First-principles data

Compound & Symmetry & Theory & Result \\
\hline
Bi$_{3}$CuS$_{5}$ & C2/m, no. 12 & DFT (r2SCAN) & elastic stiffness constant C$_{46}$ -1.5 GPa \\
Hf$_{3}$RuAl$_{3}$Ge$_{2}$ & P-62m, no. 189 & DFT (r2SCAN) & total spin magnetic moment with spin-orbit coupling 0.08 μB per formula unit \\